Simulation summary

HSE06 run on Ga2Al2P3Sb (R3m) finished: calculated smallest direct gap = 0.863 eV
PBEsol run on strontiofluorite (SrF2), +4.5% [001]/[110] shear strain finished: calculated smallest direct gap = 6.957 eV
HSE06 run on Ba3In2O6 (I4/mmm), +2% biaxial strain in the (110) plane, other dimensions held finished: calculated smallest direct gap = 2.674 eV
PBEsol run on MgP4 (P21/c), at 2.5 GPa finished: calculated smallest direct gap = 0.428 eV
LDA run on HfPbO4 (Pmmm) finished: calculated smallest direct gap = 0.341 eV
r2SCANh run on Cs4KCuO2Te (P4/mmm), at the lattice parameters of Cs4KCuO2Se finished: calculated smallest direct gap = 1.828 eV
WC run on ordered Sn0.8Ge0.2Se (I4) finished: calculated smallest direct gap = 0.548 eV
r2SCAN run on double perovskite NaLa2TaO6, under uniaxial strain of +3% in the [100] direction finished: calculated smallest direct gap = 4.631 eV
LC-ωPBE run on Hf2N2S (I4/mmm) finished: calculated smallest direct gap = 7.724 eV
B1WC run on ScTlSSe (P-6m2) finished: calculated smallest direct gap = 2.397 eV
r2SCANh run on titanite-type CaSi2O5 finished: calculated smallest direct gap = 6.997 eV
PBEsol run on GaSbTeO6 (P312) (remark: doubtful: two programs disagree under PBEsol) finished: calculated smallest direct gap = 0.858 eV
HSE06 run on calcite-type MgCO3, under uniaxial strain of -4.5% in the [1-100] direction finished: calculated smallest direct gap = 7.546 eV
B1WC run on InBiS2 (R3m) finished: calculated smallest direct gap = 1.400 eV
HSE12 run on Sn2GeSi9 (P3m1) (remark: doubtful) finished: calculated smallest direct gap = 0.373 eV
HSEsol run on Hg2Zn2STe3 (Pm), under 4 GPa finished: calculated smallest direct gap = 0.185 eV